First-principles data

Task: estimate the HSE06 result for a Ni-on-Fe substitution in Ba2FeTaO6 (space group Fm-3m, No. 225) (sublattice concentration 1/4) (remark: not the ground state).
Answer: theoretical highest occupied to lowest unoccupied eigenvalue gap 0.000 eV, total spin magnetic moment of the cell 16 μ_B and largest single-site spin moment (m_max) 4.217 μ_B